DFT results

## gas-phase reaction MoOF4 + SiH3NHSiH3 → MoO(N(SiH3)2)F3 + HF, second reactant: a molecular model of an imide bridge; surface modeled: silicon nitride
PBE0-D3(BJ)//ωB97X-D3(BJ) (ωB97X-V for some structures) results
remark: not checked against measurements
activation enthalpy ΔH‡ at 298 K for the singlet pathway from isolated reactants: 37.3 kJ mol⁻¹

## rutile GeO2 (P4_2/mnm), point defect In_Ge
DD-RSH-CAM results
remark: a further charge may be stable; this method missed its lab check
maximum stable charge state: 0.00 e
lowest stable net charge: -1 e

## CF on clean C54-TiSi2(001), coverage 0.64 per nm², intact
r2SCAN+rVV10 results
remark: not checked against measurements; the thin slab distorts; the surface is metastable, as it has a lower form; at best metastable, as a reacted form is lower in r2SCAN+rVV10
ΔE_ads (negative means binding): -5.25 eV

## fluorite CeO2, point defect Ba_Ce, with the pure elements as reservoirs
HSE06 results
remark: a hybrid suits this metal reservoir poorly; not checked against measurements
formation energy (EF = Eg/2): 6.79 eV
ground-state defect charge for EF − EV = Eg/2: -2 e
energy of formation for net charge +2 with the electron chemical potential at the VBM: 5.25 eV
energy of formation for net charge 0 with the electron chemical potential at the VBM: 7.64 eV
energy of formation for net charge -2 with the electron chemical potential at the VBM: 10.42 eV

## otherwise H-covered Si(001)-2×1, reaction Ge2H6(g) → GeH3* + GeH3* (dissociative adsorption; GeH3 goes to the Si atom and GeH3 to the P atom) at the two atoms of one dimer (bare Si and bare P), 2.36 nm² cell
r2SCAN+rVV10 results
remark: not checked against measurements
E_ads before reaction (negative = bound): -0.41 eV
energy of reaction, from isolated reactants to product: -0.79 eV

## gas-phase protolysis Pt(acac)2 + HI → Pt(acac)I + Hacac, Hacac: acetylacetone (enol), acac: acetylacetonate
r2SCAN-D4//ωB97X-D3(BJ) results
remark: the same calculation in ωB97M-V missed its lab check on transition metals' reaction enthalpies
enthalpy change from reactants to products at 298 K: 95.0 kJ mol⁻¹

## elementary step CH3CH* + O* → CH3C* + OH* on Ir(111)
rev-vdW-DF2 results
remark: not checked against measurements
surface reaction energy ΔE, each adsorbate in its own cell: -0.72 eV

## a 6-atom Ni cluster on bare β-Si3N4(0001), lowest form found, unreacted with the surface
HSE06+D3(BJ)//r2SCAN+rVV10 results
remark: the same calculation in r2SCAN+rVV10 missed its lab check; the program warned about an electronic state; the surface is metastable, as it has a lower form
Eb = [n E_adatom/slab − E_cluster/slab − (n − 1) E_slab]/n: -0.04 eV
Eb = (E_slab + n E_atom − E_cluster/slab)/n: 3.92 eV
energy to split into supported clusters of 4 and 2 atoms: -0.66 eV